{"compound": "a-Ga-Zn-O (cation ratio Ga:Zn = 1:2)", "system": "O atom (of a hydroxyl; neighbours Ga at 1.97 Å (which has 4 O), Zn at 1.98 Å (4 O); H at 0.979 Å; 0.98 Å from the defect) at interstitial H (charge +1; as a hydroxyl; nearest metals Zn at 2.3 Å, Ga at 2.4 Å, Ga at 2.8 Å, Zn at 3.0 Å and Zn at 3.1 Å)", "method": "LAK ΔSCF on r2SCAN geometries", "remark": "a learned potential made the glass; includes a lasting rearrangement of the glass; without the cell's charged background, about 0.2 eV higher per unit of positive charge", "O 1s core-level binding energy shift relative to the O average in the defect-free film [eV]": 1.69}
{"compound": "amorphous In-Ga-Zn oxide (In:Ga:Zn = 4:2:3)", "system": "O atom (neighbours Ga at 1.87 Å (which has 5 O), Zn at 1.97 Å (4 O), In at 2.11 Å (6 O); 3.07 Å from the defect) at an O vacancy (charge 0; the missing O was bonded to 1 In, 1 Ga and 1 Zn; nearest metals In at 1.4 Å, Zn at 1.9 Å, Zn at 2.7 Å, Ga at 3.1 Å and In at 3.4 Å)", "method": "LAK ΔSCF on r2SCAN geometries", "remark": "not checked against measurements; a learned potential made the glass", "O 1s core-level binding energy shift relative to the O average in the defect-free film [eV]": -0.96}
{"compound": "quartz (silica)", "space_group": "P3221", "system": "phosphorus-carbon pair (P_Si–C_Si), charge +1, atom: O with 1 P at 1.47 Å, 1.5 Å from the defect", "method": "PBEsol ΔSCF on r2SCAN geometries", "remark": "such values missed their lab check", "O 1s core-level shift (CLS) referenced to the ideal bulk crystal [eV]": -0.63}
{"compound": "(010)-oriented monoclinic HfO2 between two (001)-oriented TiN electrodes", "system": "O atom (bonded to 1 Hf at 1.93 Å, 1 Ti at 2.00 Å and 1 La at 2.18 Å; bonded to the added La; 1.9 Å into the monoclinic HfO2(010) from the electrode's outer plane) at La on Hf's site (2.8 Å into the monoclinic HfO2(010) from the electrode's outer plane) in a stack", "method": "r2SCAN ΔSCF", "remark": "atoms' shifts narrowly missed their lab check; one small model of the interface; the stack has a lower, rebuilt form", "ΔBE (O 1s, same atom, with defect minus without) [eV]": -0.70}
{"compound": "amorphous SiO2 on an amorphous InGaZnO4 substrate", "system": "O atom (bonded to 1 H at 0.98 Å, 1 Zn at 2.09 Å and 2 In at 2.23 to 2.26 Å; bonded to the added H; 2.5 Å into the amorphous InGaZnO4 from the interface) at a Ga vacancy with added H (charge -2; 2.9 Å into the amorphous InGaZnO4 from the interface) in a stack", "method": "r2SCAN ΔSCF on HSE06 geometries", "remark": "atoms' shifts narrowly missed their lab check; one small model of the interface; includes a wider rearrangement of the stack", "O 1s CLS vs. mean BE inside defect-free a-InGaZnO4 [eV]": 0.53}
{"compound": "hydroxylated (-111) face of monoclinic-phase HfO2 bearing 2.3 terminal and 2.3 bridging OH groups per square nanometer", "system": "O atom (bonded to C, and to Hf of the surface; O-C 1.28 Å, O-surface Hf 2.22 Å) of intact adsorbed Mo(CO)6, coverage 0.76 per nm²", "method": "PBEsol ΔSCF on r2SCAN+rVV10 geometries", "remark": "not checked against measurements; a bond of the surface opens", "core-level O 1s binding-energy shift (relative to O bonded to C in gaseous hexacarbonylmolybdenum) [eV]": -3.24}
{"compound": "Si4O5N2 on Si(001)", "system": "O atom (bonded to 2 Si at 1.63 to 1.65 Å with an angle of 121°; 3.4 Å from the defect's centre; 1.8 Å into the Si from the interface) at a Si dangling bond (backed by three Si, a model of the Pb1 centre) (charge 0; spin moment 1 μB; 1.1 Å into the Si from the interface) in a stack", "method": "HSE06 ΔSCF", "remark": "atoms' shifts narrowly missed their lab check; one small model of the interface; the mean of any spin-split line; includes this model's interface dipole", "O 1s CLS vs. mean BE inside defect-free a-Si4O5N2 [eV]": -1.46}
{"compound": "anatase titanium dioxide", "space_group": "I41/amd", "system": "vanadium atom occupying a titanium lattice site, charge +1, atom: O with 1 V at 1.79 Å and 2 Ti at 2.04 to 2.09 Å, 1.8 Å from the defect", "method": "HSE06 ΔSCF on r2SCAN geometries", "remark": "such values missed their lab check", "O 1s core-level shift (CLS) referenced to the ideal bulk crystal [eV]": 0.28}